Simulation summary

Task: estimate the r²SCAN result for BaAl2GaSi [I4mm] (remark: doubtful: the cell and its end members may not have kept one structure).
Answer: energy relative to the composition-weighted average of BaGa3Si and BaAl3Si in their I4mm forms -26.63 meV/atom